- rhombohedral B2AsBi (space group #160), uniaxial strain ∥ [11-20]: +2%: HSE06 computed minimum direct band gap 0.634 eV
- triclinic C4H6Cl10Si4 (space group #2): HSEsol computed minimum direct band gap 6.411 eV
- stannite Cu2ZnSiTe4 (space group #121), (110) in-plane biaxial strain of -3%: rSCAN computed minimum direct band gap 0.420 eV [experimental value: unstrained Cu2ZnSiTe4 (tetragonal, I-42m): band gap = 1.47 eV]
- monoclinic aluminum orthoniobate, uniaxial strain ∥ [010]: +0.75%: GW (G₀W₀@HSE06) computed minimum direct band gap 6.451 eV
- YBiO2Se (space group Cmcm), -1.2% biaxial strain in the (100) plane: TASK computed minimum direct band gap 3.134 eV
- trigonal Be3Zn3S4Te2 (space group #156), (0001) in-plane biaxial strain of +0.75%: WC computed minimum direct band gap 1.282 eV
- trigonal cesium mercury aluminum chloride CsHgAlCl6 (space group #149): PBEsol computed minimum direct band gap 2.855 eV
- Ga2O3 (space group Cmcm), on the lattice of Al2O3: HSE06 computed minimum direct band gap 4.851 eV [experimental value: unstrained Ga2O3 (β, C2/m): smallest direct gap = 4.9 eV (ARPES)]
- rhombohedral Ga2B2P3Sb (space group #160): HSE06 computed minimum direct band gap 1.336 eV, hole effective mass (harmonic mean over directions) 0.246 m_e
- monoclinic C12H8AuN5O3 (space group #5): rVV10 computed minimum direct band gap 1.235 eV
- SrLi2O2 (space group I41/amd): r2SCAN computed minimum direct band gap 3.881 eV
- orthorhombic C2H6IAs (space group #61): r²SCAN+D3(BJ) computed minimum direct band gap 3.169 eV
- tetragonal magnesium telluride (space group #136): r²SCAN+SOC computed minimum direct band gap 2.888 eV [experimental value: MgTe (zincblende, F-43m): band gap = 3.4 eV (direct, low temperature)]
- rhombohedral scandium thallium fluoride ScTlF6 (space group #148), lattice fixed to that of InTlF6: HSE06 computed minimum direct band gap 6.252 eV
- Tl2Ga2SeTe3 (space group Fmm2): LDA computed minimum direct band gap 0.213 eV
- cubic Ba2BiAsO6 (space group #225): DD-PBE0 computed minimum direct band gap 4.110 eV